According to PBEsol, the zinc rhodium silicide ZnRhSi2 (space group #129) has a formation enthalpy of -0.36 eV/atom. According to HISS, the neptunium rhodium germanide NpRh2Ge2 (space group #139) has an electronic density of states near the Fermi level (within about 0.2 eV) of 0.281 states/eV per atom, a spin polarization around the Fermi energy of 2.42 % and a largest on-site spin moment of 3.886 Bohr magnetons.